Calculations on the isolated neutral Al–Pb diatomic system (collision: head-on, energy: CM frame, electronic state: lowest found) with scalar-relativistic Hartree-Fock (remark: not checked against measurements; lacks spin-orbit coupling, which matters here) yield a classical turning point at 1 eV of 2.113 Å, a classical turning point at 3 eV of 1.959 Å, a classical turning point at 10 eV of 1.676 Å, a classical turning point at 30 eV of 1.378 Å and a classical turning point at 100 eV of 1.074 Å. Calculations on a Zn atom (bonded to 4 O at 1.92 to 2.14 Å) in amorphous In-Ga-Zn oxide (In:Ga:Zn = 1:1:2) (defect-free, quenched sample 2) with r2SCAN with semicore states (remark: such values missed their lab check; a learned potential made the glass) yield a C_Q(⁶⁷Zn) of 31.0 MHz.